Computed values

La8As5P in I-4 was studied in DFT (r2SCAN), where its density of states within about 0.4 eV of the Fermi level equals 0.840 states/eV per atom.

Within SOGGA11, Ag incorporated on the Au sublattice (site 4 of 4) in Au9 Cu1 In2 in P4/mmm, tetragonal (1/18 substitution) (remark: doubtful: it includes the strain energy of another functional's geometry) is found to have a substitution energy of 0.02 eV.

Within DFT (r2SCAN), melilite-type Ca<sub>2</sub>ZnSi<sub>2</sub>O<sub>7</sub> is found to have a lattice constant a of 7.824 Å and a lattice constant c of 4.999 Å. As measured, it has a = 7.85, c = 5 Å (hardystonite, X-ray diffraction).

A neutral H interstitial in ScAgH4Cr2O10 in P-1 (36-atom cell, from the pure elements) was studied in AM05 (remark: doubtful: it includes the strain energy of another functional's geometry), where its formation energy equals -0.15 eV.